Calculated properties

According to r²SCAN, cubic HfV<sub>2</sub> (space group No. 227) (same cell size and shape as TaV<sub>2</sub>) (remark: without LO-TO splitting) has a top optical phonon of 293 cm⁻¹. According to SOGGA, PbCd5Te3S3 (space group P1) has a mean electron mass of 0.17 electron masses. According to PET-OMat-S (machine-learned potential), Ca<sub>2</sub>HfZrAs<sub>4</sub> (calcium hafnium zirconium arsenide) (space group No. 10) (same cell size and shape as Ca<sub>2</sub>HfZrP<sub>4</sub>) (remark: without LO-TO splitting) has a top optical phonon of 265 cm⁻¹. At the PBEsol level, Hf<sub>3</sub>PbO<sub>8</sub> (hafnium lead oxide) (space group No. 71) (-3% biaxial strain parallel to (001), zero out-of-plane strain) shows a static permittivity of 24.6.